DFT results

| compound | case | functional | remark | Ga 1s binding energy shift without final-state effects, relative to the Ga average in the defect-free film [eV] | ΔE_B(Ga 1s, initial state) with respect to the same site in the defect-free cell [eV] |
|---|---|---|---|---|---|
| In-Ga-O in the amorphous phase (In:Ga at. ratio 1:5) | Ga atom (bonded to 6 O; 3.49 Å from the defect) at an O vacancy holding one H (charge -1; as H on metal; the missing O was bonded to 1 In and 2 Ga; nearest metals In at 1.8 Å, Ga at 2.0 Å, Ga at 2.2 Å, Ga at 3.3 Å and Ga at 3.5 Å) | r2SCAN | not checked against measurements; a learned potential made the glass; metals trap two of the electrons, and in HSE06 such forms are almost never as stable as charge +1; without the cell's charged background, about 0.2 eV higher per unit of positive charge; with the core hole its sign may differ | -0.25 | -0.04 |